Ba2BiTaO6 (R-3); DFT-r2SCAN; density: 8.00 g/cm^3; decomposition energy (negative if stable): 10 meV/atom; atomization energy per atom: 5.91 eV atom⁻¹
CuCo2S4 (Fd-3m); phonons alone in PBEsol, at 300 K; 300 K mean free path of conduction electrons: 1.6 nm
ErOI (P4/nmm), temperature: 300; Boltzmann equation in r2SCAN+rVV10; mean κ_lat at T = 300 K obtained by solving the phonon Boltzmann equation with r2SCAN force constants: 6.27 W m⁻¹ K⁻¹; lowest principal lattice thermal conductivity at 300 K from the phonon Boltzmann equation with r2SCAN force constants: 0.67 W m⁻¹ K⁻¹; ratio of the largest to the smallest principal lattice thermal conductivity at 300 K in r2SCAN with van der Waals interactions: 13.4; mean phonon Γ/ω (r2SCAN+vdW, 300 K): 1.6 %; off-diagonal share of the lattice thermal conductivity at 300 K from r2SCAN Boltzmann transport: 2 %
BeGeB2O5 (P21/c); a learned potential, on a structure that the potential relaxed and DFT didn't; equilibrium volume V0 from ML force field relaxation only (no DFT relaxation): 10.04 Å3/atom; MLIP formation energy (MLIP-relaxed structure, no DFT relaxation): -2.475 eV atom⁻¹; MLIP energy above competing phases (MLIP-relaxed structure, no DFT relaxation): 61 meV/atom
bixbyite scandium sesquioxide; DFT-r2SCAN; density: 3.85 g/cm^3; decomposition energy (negative if stable): -898 meV/atom; atomization energy per atom: 7.17 eV atom⁻¹ [measured: density = 3.89 g/cm³ (D5_3), cohesive energy = 7.07 eV per atom (heats of formation)]
cotunnite-type CaH2 (Pnma); DD-r2SCANH; DD-r2SCANH minimum direct gap minus fundamental gap: 0.83 eV
Rb2GeI2Br2 (Fmm2); r2SCAN+rVV10; static relative permittivity: 27
Cs2Ag3Cl (P-3m1); vdW-DF-cx; calculated bandgap: 0.0 eV
La2MgO4 (I4/mmm); DFT-r2SCAN; clamped-ion dielectric permittivity ε(∞): 4.52; lowest zone-center optical phonon frequency: 69 1/cm; maximum zone-center phonon frequency with LO-TO splitting: 743 1/cm
Sm2TlGe2 (P4/mbm); PBEsol, quasi-harmonic to first order; αL (directional mean, 300 K, PBEsol): 14.1 ppm/K; average linear thermal expansion coefficient from 300 to 1000 K calculated with PBEsol: 14.5 ppm/K; PBEsol Grüneisen parameter γ at 300 K: 1.75; αV BT (300 K, PBEsol): 2.99 MPa/K
Pb2HgO2I2 (C2/m); DD-r2SCANH with spin-orbit coupling; DD-r2SCANH minimum direct gap minus fundamental gap: 0.28 eV
Ra3Hg2 (P4/mbm); DFT-r2SCAN; formation enthalpy: -0.4 eV atom⁻¹
LaAl2Ge2 (P-3m1); DFT-r2SCAN; density: 4.99 g/cm^3; decomposition energy (negative if stable): -33 meV/atom; atomization energy per atom: 4.32 eV atom⁻¹; electronic density of states at the Fermi level N(EF): 0.35 per eV per atom
Cs2NaBiBr6 (Fm-3m); DFT-PBEsol; calculated minimum direct band gap: 3.20 eV
Li2YBiS4 (R-3m); DFT-PBE; me*: 0.30 mₑ
RbFeCoH6 (P3m1); DFT-HSE06; calculated bandgap: 3.0 eV
Na7Pd4As (P3m1); DFT-r2SCAN; spectral width of the hyperbolic region: 0.00 eV; CIE 1976 a,b chroma: 3; L*: 80; colour coordinate a*: 0.00; b* value: 3; minimum plasma frequency over polarization directions: 1.96 eV
KNb(BO3)2 (R-3); DFT-r2SCAN; calculated bandgap: 3.2 eV
Bi2CdHfO6 (Pc); HSE06 with spin-orbit coupling; conduction-band-edge spin splitting calculated with HSE06: 12 meV; HSE06 conduction-band-edge Rashba constant: 0.28 eV Å; single-axis share of the spin texture at the conduction band minimum in HSE06: 56 %; HSE06 overall share of conduction-band-edge spins along a single axis: 54 %
Li3Pd3InGe5 (Pbam), wavelength: 800, thickness: 10; r2SCAN, for the best-conducting or the mean polarisation (remark: above a zero of ε1 at 0.62 eV that is too damped to count); energy of the lowest-lying plasmon mode for the most conducting or the mean polarization: 15.86 eV
Na2Cd(CO3)2 (R-3); HSE06+D3; magnetization M: 0.0 Bohr magnetons per atom
Li3HSe (P63/mmc); the Bethe-Salpeter equation (on r2SCAN's bands); S1 exciton binding energy (BSE): 0.305 eV; offset above S1 of the lowest singlet exciton that is not optically dark: 0.000 meV
Y2PdIn (Fm-3m); DFT-PBEsol; density: 7.10 g/cm^3; electronic density of states at the Fermi level N(EF): 0.80 per eV per atom
scandium(III) iodide (R-3); derived from a calculation of effective masses (r2SCAN on HSE06+D3's structure, without spin-orbit coupling); heavier-to-lighter carrier mean effective mass ratio (r2SCAN): 2.41
Ba2GeP (Pnma); r2SCAN+rVV10; V/N: 35 Å3/atom
Sr2Pd2SiP (P-6m2), wavelength: 633, thickness: 10; r2SCAN, from the optical spectrum; plasma frequency of the Drude term: 5.28 eV
Na2LiBe2F7 (P-421m); DD-RSH-CAM; calculated lowest direct band-to-band transition energy minus band gap in DD-RSH-CAM: 0.28 eV
Zr3O (R-3c); linear response in PBEsol; EPC constant λ: 0.22
Sr3SnS4 (Cmc21); DFT-r2SCAN; density: 3.85 g/cm^3; decomposition energy (negative if stable): 4 meV/atom; atomization energy per atom: 4.53 eV atom⁻¹
zinc fluorotitanate (Fm-3m); r2SCAN, of the electrons alone, at long wavelengths; refractive index (RI): 1.540; birefringence Δn: 0.000
K2PtC6Sb2 (P-3m1); DFT-r2SCAN; minimum over directions of the r2SCAN phonon-limited resistivity ρ at 300 K: 16.20 μΩ·cm; resistivity ratio of the least conductive to the most conductive direction at the r2SCAN level: 45.35; phonon-limited resistivity at 77 K from the Ziman formula (r2SCAN): 3.98 μΩ·cm; temperature coefficient of the phonon-limited resistivity at 300 K in r2SCAN: 0.466 % per K; τ_Drude (300 K, r2SCAN): 19.1 fs; ħω_p (r²SCAN): 3.26 eV
PdAuAl4 (I41/amd); r2SCAN, from the optical spectrum; plasma frequency of the Drude term: 7.82 eV